Simulation summary

compound  system  theory  remark  result
Ga on Si's site near the interface of amorphous SiO2 on amorphous InGaZnO4  1.0 Å into the amorphous SiO2 from interface 2, at a site bonded to 4 O  hybrid DFT (HSE06)  one site in one model  net spin moment (charge state -1) 0.00 μB; length of the Ga atom's shortest bond, to O (charge state -1) 1.814 Å; intrinsic atomic orbital (IAO) charge of the Ga atom (charge state -1) 1.19 e
vacant O site near the interface of the Hf0.5Zr0.5O2/SiO2 stack on the (001) face of Si  0.9 Å into amorphous SiO2 from interface 2, the first SiO2/Hf0.5Zr0.5O2 interface, site bonded to 1 Si + 1 Zr  hybrid DFT (HSE06)  one site in one model  net spin moment (charge state +1) 1 μB; shortest distance across the vacancy, Si-Zr (charge state +1) 4.13 Å; largest Hirshfeld spin of one atom, on Si (charge state +1) 0.59 μB
one H atom on free-standing graphene with a six-atom hole (one ring) whose 6 rim atoms each carry one H  where it lands  HSE06-D3(BJ) on r2SCAN+rVV10 geometries  -  net spin moment 1 μB
N substituting for O near the a-HfO2/a-InGaZn4O7 interface  a-InGaZn4O7 side, 2.9 Å from interface 2, local coordination 1 Ga + 3 Zn  hybrid DFT (HSE06)  one site in one model; its depth differs with its charge  net spin moment (charge state +3) 0.00 μB; length of the N atom's shortest bond, to O (charge state +3) 1.421 Å; intrinsic atomic orbital (IAO) charge of the N atom (charge state +3) -0.44 e
an N vacancy with added H near the interface of Si3N4 on the polar faces of Al0.25Ga0.75N  1.2 Å into the amorphous Si3N4 from interface 1, the metal face, (0001), of Al0.25Ga0.75N against Si3N4  hybrid DFT (HSE06)  one site in one model  net spin moment (charge state +1) 1 μB; length of the H atom's shortest bond, to Si (charge state +1) 1.516 Å; intrinsic atomic orbital (IAO) charge of the H atom (charge state +1) -0.16 e; largest Hirshfeld spin of one atom, on Si (charge state +1) 0.33 μB
O interstitial near the interfaces of a HfO2/SiO2/Si(001) gate stack  2.7 Å into the amorphous SiO2 from interface 2, the first interface of SiO2 with HfO2, bonded to 2 Si at charge -1, bonded to 2 Si at charge -2  hybrid DFT (HSE06)  one site in one model; its rebonding leaves an atom further out short of a bond  net spin moment (charge state -1) 1 μB; length of the O atom's shortest bond, to Si (charge state -1) 1.606 Å; intrinsic atomic orbital (IAO) charge of the O atom (charge state -1) -0.93 e; largest Hirshfeld spin of one atom, on Si (charge state -1) 0.50 μB
H interstitial near the o-HfO2(100)/a-SiO2 interface  3.5 Å on the HfO2 (orthorhombic) side of interface 1, bonded to 1 oxygen at charge +1 but to 3 hafnium at charge -1  hybrid DFT (HSE06)  one site in one model; the H stays a proton, with its electrons on the stack's own atoms  net spin moment (charge state 0) 1 μB; length of the H atom's shortest bond, to O (charge state 0) 1.044 Å; intrinsic atomic orbital (IAO) charge of the H atom (charge state 0) 0.24 e; largest Hirshfeld spin of one atom, on Hf (charge state 0) 0.19 μB
carbon substituting for silicon with added hydrogen close to the interface between Si4O5N2 and Si(001)  3.5 angstroms inside the silicon from interface 1  hybrid DFT (HSE06)  one site in one model  net spin moment (charge state 0) 1 μB; largest Hirshfeld spin of one atom, on Si (charge state 0) 0.47 μB
interstitial H in the Si3N4/Si(111) interface region  5.8 Å into Si from interface 1, 2 Si bonds at q = +1, 1 Si bonds at q = -1  hybrid DFT (HSE06)  one site in one model  net spin moment (charge state -1) 0.00 μB; length of the H atom's shortest bond, to Si (charge state -1) 1.712 Å; intrinsic atomic orbital (IAO) charge of the H atom (charge state -1) -0.25 e
interstitial H atom near the interface of SiO2 with GaN(1-100)  site in a-SiO2 at 1.9 Å from interface no. 2, bound to 1 O in the +1 state and to 1 Si in the -1 state  hybrid DFT (HSE06)  one site in one model; its depth differs with its charge  net spin moment (charge state -1) 0.00 μB; length of the H atom's shortest bond, to Si (charge state -1) 1.468 Å; intrinsic atomic orbital (IAO) charge of the H atom (charge state -1) -0.19 e
O_i near the a-Al2O3/a-In3GaZn2O8 interface  depth 1.4 Å in a-Al2O3 from interface 2, q = +2: 1 Al and 2 O neighbours, q = -2: 3 Al and 1 In neighbours  hybrid DFT (HSE06)  one site in one model  net spin moment (charge state -2) 0.00 μB; length of the O atom's shortest bond, to Al (charge state -2) 1.992 Å; intrinsic atomic orbital (IAO) charge of the O atom (charge state -2) -0.84 e
Ti on Si's site with added H near the interface of nitrided SiO2 on the polar faces of 4H-SiC  3.1 Å into the 4H-SiC from interface 1 (4H-SiC Si face (0001), SiO2 nitrided)  hybrid DFT (HSE06)  one site in one model; its depth differs with its charge  net spin moment (charge state +1) 0.00 μB
S on Si's site near the interface of pseudomorphic Si0.75Ge0.25 on Si(001)  site with 4 bonded Si neighbours, 2.1 Å into Si from interface 1  hybrid DFT (HSE06)  one site in one model  net spin moment (charge state +1) 1 μB; length of the S atom's shortest bond, to Si (charge state +1) 2.317 Å; intrinsic atomic orbital (IAO) charge of the S atom (charge state +1) -0.15 e; largest Hirshfeld spin of one atom, on Si (charge state +1) 0.39 μB
Si adatom on a freestanding 1T-phase HfS2 monolayer  -  hybrid DFT (HSE06)  such sites, shapes and spins missed their lab check  net spin moment (charge +2) 0.0 μB; distance from the Si atom to its nearest neighbour, S (charge +2) 2.35 Å; height of the Si atom above the sheet's outer atomic plane (charge +2) 1.29 Å; Bader charge of the Si atom (charge +2) 1.34 e; net spin moment (charge +1) 1 μB; distance from the Si atom to its nearest neighbour, S (charge +1) 2.35 Å
C on O's site with added H near the interface of amorphous Al2O3 on amorphous InGaZnO4  6.3 Å into the amorphous InGaZnO4 from interface 2  hybrid DFT (HSE06)  one site in one model; its depth differs with its charge  net spin moment (charge state +2) 1 μB; largest Hirshfeld spin of one atom, on C (charge state +2) 0.38 μB
one Cl atom on free-standing monolayer 1H-WS2 lacking two S atoms, one from each face and as near each other as possible  in the landing configuration  RPBE-D3(0) on r2SCAN+rVV10 geometries  -  net spin moment 1 μB
As dangling bond (backed by two Ga and one As) with S in place of the As near the interface of Al2O3 on As-terminated GaAs(001)  GaAs side of interface 2 with Al2O3 (lower GaAs(001) face, As-terminated), distance 1.2 Å  hybrid DFT (HSE06)  one site in one model  net spin moment (charge state -1) 1 μB; length of the S atom's shortest bond, to Ga (charge state -1) 2.307 Å; intrinsic atomic orbital (IAO) charge of the S atom (charge state -1) -0.34 e; largest Hirshfeld spin of one atom, on As (charge state -1) 0.59 μB
a Ge dangling bond (backed by two Si and one Ge) with added OH near the interface of SiO2 on relaxed Si0.5Ge0.5(001)  1.4 Å into the Si0.5Ge0.5 from interface 1  hybrid DFT (HSE06)  one site in one model; its depth differs with its charge  net spin moment (charge state 0) 0.00 μB
O-deficient site (V_O) with added F close to the a-HfO2/a-Al2O3 interface  in the amorphous Al2O3, 1.9 Å away from interface 1  hybrid DFT (HSE06)  one site in one model  net spin moment (charge state +1) 0.00 μB; length of the F atom's shortest bond, to Al (charge state +1) 1.750 Å; intrinsic atomic orbital (IAO) charge of the F atom (charge state +1) -0.48 e
one He atom on free-standing graphene with a trivacancy  activated complex for permeation  rev-vdW-DF2 on r2SCAN+rVV10 geometries  the spin state depends on the k-mesh  net spin moment 1 μB
H_i near the a-Al2O3/a-Si3N4 interface  on the a-Si3N4 side, 4.0 Å from interface 2, bonds to N: 1 at charge +1, 1 at charge -1  hybrid DFT (HSE06)  one site in one model; the H stays a proton, with its electrons on the stack's own atoms  net spin moment (charge state 0) 1 μB; length of the H atom's shortest bond, to N (charge state 0) 1.013 Å; intrinsic atomic orbital (IAO) charge of the H atom (charge state 0) 0.31 e; largest Hirshfeld spin of one atom, on N (charge state 0) 0.71 μB
As dangling bond (backed by one Al, one Ga and one In) with added NH2 near the interface of Al2O3 on As-terminated In0.5Ga0.5As(001)  1.1 Å into the In0.5Ga0.5As from its upper (001) interface with Al2O3, arsenic-terminated (interface 1)  hybrid DFT (HSE06)  one site in one model; the passivant also bonds to other atoms  net spin moment (charge state 0) 0.00 μB
F on N's site with added H near the interface of Si3N4 on the polar faces of GaN  1.2 Å deep in GaN, interface 1, Ga-face (0001) GaN/Si3N4  hybrid DFT (HSE06)  one site in one model; its rebonding leaves an atom further out short of a bond  net spin moment (charge state -1) 0.00 μB
an adatom of Cl on free-standing monolayer SnO  -  hybrid DFT (HSE06)  such sites, shapes and spins missed their lab check  net spin moment (charge +1) 0.0 μB; distance from the Cl atom to its nearest neighbour, Sn (charge +1) 2.31 Å; height of the Cl atom above the sheet's outer atomic plane (charge +1) 1.87 Å; Bader charge of the Cl atom (charge +1) -0.58 e; net spin moment (charge 0) 1 μB; distance from the Cl atom to its nearest neighbour, Sn (charge 0) 2.54 Å
interstitial O near the interface of amorphous HfO2 on amorphous In2O3  1.1 Å into the amorphous In2O3 from interface 2, bonded to 2 In + 1 O at charge +2, bonded to 1 Hf + 3 In at charge -2  hybrid DFT (HSE06)  one site in one model; the defect moves or rebonds away from this site  net spin moment (charge state -1) 1 μB; length of the O atom's shortest bond, to In (charge state -1) 2.080 Å; intrinsic atomic orbital (IAO) charge of the O atom (charge state -1) -0.80 e; largest Hirshfeld spin of one atom, on O (charge state -1) 0.49 μB
O on N's site beside O on N's site in free-standing monolayer h-BN  -  hybrid DFT (HSE06)  such sites, shapes and spins missed their lab check  net spin moment (charge +2) 0.0 μB; net spin moment (charge +1) 1 μB; net spin moment (charge 0) 0.0 μB; net spin moment (charge -1) 1 μB
one H2 molecule on free-standing monolayer H-phase MoS2 with a seven-atom vacancy of one Mo and its six S neighbours  physisorbed  RPBE-D3(0) on r2SCAN+rVV10 geometries  the molecule can also react with the sheet  net spin moment 6 μB
V_O–H pair near the orthorhombic Hf0.5Zr0.5O2(100)/amorphous Al2O3 heterointerface  in the amorphous Al2O3, 0.0 Å away from interface 1  hybrid DFT (HSE06)  one site in one model  net spin moment (charge state 0) 1 μB; length of the H atom's shortest bond, to Zr (charge state 0) 2.076 Å; intrinsic atomic orbital (IAO) charge of the H atom (charge state 0) -0.27 e; largest Hirshfeld spin of one atom, on Zr (charge state 0) 0.55 μB
extra Ni atom in amorphous SiOₓ with x = 1.75  q = 0, cell-to-cell mean  DFT (r2SCAN)  the glass is a bond-switching model  net spin moment (at the transition state of migration) 0.0 μB; distance from Ni to its nearest atom (at the transition state of migration) 1.91 Å; strain energy of the glass (at the transition state of migration) 1.59 eV
O_i near the a-ZrO2/a-Al2O3 interface  located 4.3 Å inside the amorphous ZrO2 layer from interface 1, coordinated by 1 O + 2 Zr at charge +2 and by 3 Zr at charge -2  hybrid DFT (HSE06)  one site in one model  net spin moment (charge state 0) 0.00 μB; length of the O atom's shortest bond, to O (charge state 0) 1.451 Å; intrinsic atomic orbital (IAO) charge of the O atom (charge state 0) -0.48 e
one Cl atom on free-standing monolayer h-BN with a single B vacancy whose 3 rim atoms are replaced by O  activated complex for permeation  rev-vdW-DF2 on r2SCAN+rVV10 geometries  bonds of the sheet break open  net spin moment 1 μB
an O vacancy near the interface of amorphous La2O3 on amorphous HfO2  4.5 Å into the amorphous La2O3 from interface 2, at a site bonded to 4 La  hybrid DFT (HSE06)  one site in one model  net spin moment (charge state +2) 0.00 μB; shortest distance across the vacancy, La-La (charge state +2) 3.94 Å